Computed values

Cs2MoF6 [#164], rubidium substituting for cesium, 1 out of 6 / r2SCAN / net spin magnetic moment per cell: 6 μ_B / maximum local spin moment: 1.253 μ_B